According to r²SCAN, La₂YIn₉ (P4/mmm) has a reflectance (450 nm) of 69 %, a reflectance (550 nm) of 74 %, a reflectance (633 nm) of 73 % and a reflectance (650 nm) of 73 %.
At the r²SCAN level, Nb₂PtAu (I4/mmm) shows a reflectance (450 nm) of 49 %, a reflectance (550 nm) of 59 %, a reflectance (633 nm) of 65 % and a reflectance (650 nm) of 66 %.
At the r²SCAN level, Ba₂Sr₂Zn₃ (R3̄m) shows a reflectance (450 nm) of 49 %, a reflectance (550 nm) of 55 %, a reflectance (633 nm) of 52 % and a reflectance (650 nm) of 53 %.
At the r²SCAN level, CaMgPd₂ (P4/mmm) shows a reflectance (450 nm) of 55 %, a reflectance (550 nm) of 67 %, a reflectance (633 nm) of 64 % and a reflectance (650 nm) of 65 %.